We ran PBEsol on zinc-blende gallium bismuthide(110) (space group F-43m, no. 216) (film 11.2 angstroms in thickness) and found that its mean nearest-neighbour distance is 2.729 Å, its separation of the film's two opposite outermost atomic planes is 9.486 Å and its shortest nearest-neighbor distance is 2.710 Å.
We ran r²SCAN on the (110) surface of TiMoN (space group I41md) (4.4 Å film) and found that its mean nearest-neighbour distance is 1.960 Å, its separation of the film's two opposite outermost atomic planes is 2.973 Å and its shortest nearest-neighbor distance is 1.878 Å.
When rock-salt lead selenide(110) (space group Fm-3m, no. 225) (film 6.6 angstroms in thickness) is calculated with PBE, the mean nearest-neighbour distance is 3.020 Å, the separation of the film's two opposite outermost atomic planes is 4.197 Å and the shortest nearest-neighbor distance is 3.002 Å.
We ran PBEsol on rhombohedral Al2NP(11-20) (space group R-3m, no. 166) (film 7.8 angstroms in thickness) and found that its mean nearest-neighbour distance is 2.086 Å, its separation of the film's two opposite outermost atomic planes is 6.832 Å and its shortest nearest-neighbor distance is 1.936 Å.
We ran PBE+D3(BJ) on a 2D form of monoclinic BiSbTe3 (space group P2/m, no. 10) (number of layers: 1) and found that its mean nearest-neighbour distance is 3.031 Å, its out-of-plane distance between the outermost atoms is 7.528 Å, its a is 4.280 Å and its lattice constant b is 7.442 Å.
When a 2D form of monoclinic NbOBrI (space group C2, no. 5) (2L) is calculated with PBE+D3(BJ), the mean nearest-neighbour distance is 2.290 Å, the out-of-plane distance between the outermost atoms is 11.16 Å and the mean interlayer distance is 6.946 Å.
We ran r²SCAN on the (101) surface of Th2Al (space group I4/mcm) (11.2 Å film) and found that its mean nearest-neighbour distance is 3.060 Å, its separation of the film's two opposite outermost atomic planes is 9.681 Å and its shortest nearest-neighbor distance is 2.829 Å.
When the (11-20) surface of HfNbCrN3 (space group P3m1) (9.5 Å film) is calculated with PBE (remark: doubtful), the mean nearest-neighbour distance is 2.024 Å, the separation of the film's two opposite outermost atomic planes is 7.953 Å and the shortest nearest-neighbor distance is 1.826 Å.
We ran PBE on the (11-20) surface of InGa2Al2As5 (space group R3m) (6.2 Å film) and found that its mean nearest-neighbour distance is 2.491 Å, its separation of the film's two opposite outermost atomic planes is 4.931 Å and its shortest nearest-neighbor distance is 2.448 Å.
We ran rev-vdW-DF2 on a 2D form of tetragonal PbSnO2 (space group P4mm, no. 99) (4L) and found that its mean nearest-neighbour distance is 2.273 Å, its out-of-plane distance between the outermost atoms is 17.50 Å and its mean interlayer distance is 5.037 Å.
When rhombohedral Fe3Co2(0001) (space group R-3m, no. 166) (film 4.1 angstroms in thickness) is calculated with PBE, the mean nearest-neighbour distance is 2.302 Å, the separation of the film's two opposite outermost atomic planes is 2.877 Å and the shortest nearest-neighbor distance is 2.262 Å.
We ran PBE on the (111) surface of NiAg3 (space group Pm-3m) (4.6 Å film) and found that its mean nearest-neighbour distance is 2.663 Å, its separation of the film's two opposite outermost atomic planes is 2.441 Å and its shortest nearest-neighbor distance is 2.663 Å.